According to MS-PBEl, HfZr2AuN (P4/mmm) has a D(E) averaged from about 0.4 eV below to about 0.4 eV above EF of 0.603 states/eV per atom and an excess enthalpy over a mechanical mixture of Pm-3m Hf3AuN and Pm-3m Zr3AuN of 0.186 meV per atom.
According to PBEsol, Ni substituting for Co (next to 11 Co and 1 Cr) in CrCo8 (I4/mmm) (1 in 24) (remark: doubtful) has a D(E) averaged from about 0.4 eV below to about 0.4 eV above EF of 1.254 states/eV per atom, a spin polarisation near the Fermi level of -45.00 %, a total magnetic moment per cell of 25.36 Bohr magnetons and a largest local magnetic moment (spin contribution) of 1.613 Bohr magnetons.
According to rSCAN, ordered ZrW0.5Mo1.5 (No. 166) has a D(E) averaged from about 0.4 eV below to about 0.4 eV above EF of 0.545 states/eV per atom.
According to HSE06, the neutral Al_In defect in AlInMg (No. 129) (supercell of 54 atoms) (remark: doubtful) has a D(E) averaged from about 0.4 eV below to about 0.4 eV above EF of 0.409 states/eV per atom.
At the PBEsol level, a neutral Ag-on-Al antisite (site 1 of 3) in YAg7Al5 (C2) (26-atom cell) shows a D(E) averaged from about 0.4 eV below to about 0.4 eV above EF of 0.320 states/eV per atom.
According to PBEsol, MgPt6Ga (P4/mmm) has a D(E) averaged from about 0.4 eV below to about 0.4 eV above EF of 0.652 states/eV per atom.
At the r2SCAN+rVV10 level, CuNi2O6Te (No. 146) (remark: doubtful: the cells may differ in a second way, such as a distortion that only some of them made, so their differences needn't come from the stated change) shows a D(E) averaged from about 0.4 eV below to about 0.4 eV above EF of 0.300 states/eV per atom.
According to BLYP, SnGe2 (Cm) has a D(E) averaged from about 0.4 eV below to about 0.4 eV above EF of 0.117 states/eV per atom.
According to vdW-DF-cx, the neutral V_Sn defect in CoFeSn4 (No. 97) (supercell of 24 atoms) has a D(E) averaged from about 0.4 eV below to about 0.4 eV above EF of 0.804 states/eV per atom, a spin polarisation near the Fermi level of -38.33 % and a largest local magnetic moment (spin contribution) of 2.046 Bohr magnetons.
At the r2SCAN level, a neutral C vacancy (next to 3 Si and 1 Sn) in SnSi5C2Ge4 (P1) (24-atom cell) shows a D(E) averaged from about 0.4 eV below to about 0.4 eV above EF of 0.182 states/eV per atom.
At the HSE06 level, Ca8Mg4Sr (No. 12) shows a D(E) averaged from about 0.4 eV below to about 0.4 eV above EF of 0.780 states/eV per atom.
According to r2SCAN+SOC, BaPdGe (P213) has a D(E) averaged from about 0.4 eV below to about 0.4 eV above EF of 0.317 states/eV per atom.
According to HISS, a neutral Sn-on-Ag antisite (site 4 of 7) in Ag14SnGe (Amm2) (32-atom cell) has a D(E) averaged from about 0.4 eV below to about 0.4 eV above EF of 0.241 states/eV per atom.
According to r2SCAN, a neutral Ti vacancy in TiSiGe (Fdd2) (36-atom cell) has a D(E) averaged from about 0.4 eV below to about 0.4 eV above EF of 0.402 states/eV per atom.
According to r2SCAN, AlCo6Ga5 (No. 65) has a D(E) averaged from about 0.4 eV below to about 0.4 eV above EF of 0.559 states/eV per atom.
At the PBEsol level, Ti2Rh5Si (Pbam) shows a D(E) averaged from about 0.4 eV below to about 0.4 eV above EF of 0.407 states/eV per atom.
According to HSEsol, the Sr_Ca defect (12-fold site) in Ca3Cu (No. 123) (substituted fraction x = 1/24) has a D(E) averaged from about 0.4 eV below to about 0.4 eV above EF of 0.754 states/eV per atom.
According to r2SCAN, the neutral Bi_Ag defect (4-fold site) in Ag3Ba2Bi4Y (No. 115) (supercell of 30 atoms) has a D(E) averaged from about 0.4 eV below to about 0.4 eV above EF of 0.298 states/eV per atom.
According to r2SCAN, the neutral V_Fe defect (site 2 of 5) in B4Fe7Ni (No. 38) (supercell of 36 atoms) has a D(E) averaged from about 0.4 eV below to about 0.4 eV above EF of 0.455 states/eV per atom, a spin polarisation near the Fermi level of -42.60 %, a total magnetic moment per cell of 47.68 Bohr magnetons and a largest local magnetic moment (spin contribution) of 2.719 Bohr magnetons.
At the OFR2 level, GaIrO4 (No. 109) shows a D(E) averaged from about 0.4 eV below to about 0.4 eV above EF of 0.400 states/eV per atom.
According to PBEsol, a neutral Ru-on-Pt antisite in RuPt (P4/nmm) (36-atom cell) has a D(E) averaged from about 0.4 eV below to about 0.4 eV above EF of 0.974 states/eV per atom.
At the HSE06 level, the Ge_Si defect (site 2 of 2) in CaIr4Si4Zr (No. 123) (substituted fraction x = 1/16) shows a D(E) averaged from about 0.4 eV below to about 0.4 eV above EF of 0.225 states/eV per atom.
According to PBEsol, the Cu_Ni defect in CNi3 (No. 182) (substituted fraction x = 1/18) has a D(E) averaged from about 0.4 eV below to about 0.4 eV above EF of 0.641 states/eV per atom.
At the PBEsol level, the Hg_Al defect in AlCo4GaTi2 (No. 123) (substituted fraction x = 1/4) shows a D(E) averaged from about 0.4 eV below to about 0.4 eV above EF of 0.599 states/eV per atom, a spin polarisation near the Fermi level of 35.39 %, a total magnetic moment per cell of 6.82 Bohr magnetons and a largest local magnetic moment (spin contribution) of 0.536 Bohr magnetons.
At the LDA level, the Fe_Au defect in delta-AuSn (No. 194) (substituted fraction x = 1/16) shows a D(E) averaged from about 0.4 eV below to about 0.4 eV above EF of 0.408 states/eV per atom, a spin polarisation near the Fermi level of -19.79 %, a total magnetic moment per cell of 2.397 Bohr magnetons and a largest local magnetic moment (spin contribution) of 2.407 Bohr magnetons.
According to r2SCAN, Au substituting for Pd in A15 V3Pd (Pm-3n) (1 in 8) has a D(E) averaged from about 0.4 eV below to about 0.4 eV above EF of 1.276 states/eV per atom.
At the HSE06 level, the neutral V_As defect (5-fold site) in As2Mo (No. 36) (supercell of 36 atoms) shows a D(E) averaged from about 0.4 eV below to about 0.4 eV above EF of 0.354 states/eV per atom.
At the r2SCAN level, the Ag_Ir defect (14-fold site) in Ir5P2Sc2 (No. 123) (substituted fraction x = 1/20) shows a D(E) averaged from about 0.4 eV below to about 0.4 eV above EF of 0.295 states/eV per atom.
According to r2SCAN, a neutral Fe-on-Ir antisite in Fe3IrSi4 (R3) (32-atom cell) has a D(E) averaged from about 0.4 eV below to about 0.4 eV above EF of 0.527 states/eV per atom, a spin polarisation near the Fermi level of -55.13 %, a total magnetic moment per cell of 13.39 Bohr magnetons and a largest local magnetic moment (spin contribution) of 1.450 Bohr magnetons.
At the WC+SOC level, ordered In0.75Ga0.25P (No. 221) shows a D(E) averaged from about 0.4 eV below to about 0.4 eV above EF of 0.468 states/eV per atom.
At the r2SCAN-L level, the neutral Ta_Pd defect (site 4 of 4) in Pd9TaY2 (No. 123) (supercell of 24 atoms) shows a D(E) averaged from about 0.4 eV below to about 0.4 eV above EF of 0.444 states/eV per atom.
At the OFR2 level, vanadium at the titanium position in As2NbSi2Ti (No. 99) (substituted fraction x = 1/4) shows a D(E) averaged from about 0.4 eV below to about 0.4 eV above EF of 0.298 states/eV per atom.